Compound; Space group; Case; Method; Remark; Result
CrW5Pt2; P-4m2, no. 115; -; r²SCAN; -; magnetic moment 0.28 μB/atom
Nb2IrSi2; C2/m, no. 12; neutral H_i, 30 atoms per supercell; r²SCAN; -; DOS near EF (about ±0.4 eV) 0.428 states/eV per atom
zirconium monosulfide(100) surface; P4/nmm, no. 129; 8.9 Å thick film; MS1; -; DOS near EF (about ±0.2 eV) 0.609 states/eV per atom
La8Ge5As; I-4, no. 82; neutral C_i, supercell size: 28 atoms, reference: pure elements; optB88-vdW; doubtful: it includes the strain energy of another functional's geometry; ΔEf 1.29 eV
ScAl2Si; P4/mmm, no. 123; Sn_Al, 1/16 substitution; TM; -; DOS near EF (about ±0.4 eV) 0.396 states/eV per atom
Cr2NiB2; P4/mbm, no. 127; -; LDA; -; DOS near EF (about ±0.4 eV) 0.735 states/eV per atom
sinoite (disilicon dinitride oxide); -; Cd_Si, 1/16 substitution; GGA-PBEsol; -; energy of substitution 8.77 eV
Ti6Bi2N(0001) surface; P-3m1, no. 164; 19.2 Å thick film; GGA-PBEsol; -; calculated band gap 0.00 eV
chalcopyrite-type CuPN2; -; As_N, 1/20 substitution; DD-r2SCANH; -; "calculated largest energy gap near the Fermi level 2.786 eV; calculated gap between the highest occupied and lowest unoccupied levels 2.786 eV"
Ti4Mo3; R-3m, no. 166; -; WC; -; DOS near EF (about ±0.2 eV) 1.666 states/eV per atom
Cs3RbK2Bi2; P3m1, no. 156; neutral F_i, 32 atoms per supercell; r²SCAN; doubtful; DOS near EF (about ±0.4 eV) 1.111 states/eV per atom
Cs2Ge3Te5; C2/m, no. 12; -; AM05; -; calculated gap between the highest occupied and lowest unoccupied levels 0.000 eV
Y2ZrInC; P4/mmm, no. 123; Cd_In, 1/6 substitution; r²SCAN; -; energy of substitution 0.89 eV
Mg2C3; Pnnm; Zn substituting for C (2-fold site), 1 in 24; vdW-DF2; doubtful: the moment doesn't fit the electron count, so bands are partly filled on this k-mesh; "calculated largest energy gap near the Fermi level 1.454 eV; calculated gap between the highest occupied and lowest unoccupied levels 0.000 eV"
SnPtO4(100) surface; Cmmm, no. 65; 13.1 Å thick film; r²SCAN; -; "average nearest-neighbor distance 1.987 Å; separation of the film's two opposite outermost atomic planes 12.41 Å; min. internuclear distance 1.941 Å"
K2PtTeSe; C2/m, no. 12; -; LDA; doubtful: it includes the strain energy of another functional's geometry; alloy formation enthalpy from the Immm parent compounds K2PtTe2 and K2PtSe2 15.43 meV per atom